{"compound": "PtCoO2", "space_group": "No. 166", "system": "delafossite structure, loaded in tension along [10-10] with transverse and shear stresses relaxed", "method": "DFT-r2SCAN", "d_min(Co–O) at peak stress (neighbor pairs of the unstrained lattice) [Å]": 1.91, "maximum Co–O bond length at peak stress (bonds as defined in the unstrained crystal) [Å]": 2.15, "d_min(Pt–O) at peak stress (neighbor pairs of the unstrained lattice) [Å]": 1.98, "maximum Pt–O bond length at peak stress (bonds as defined in the unstrained crystal) [Å]": 1.98}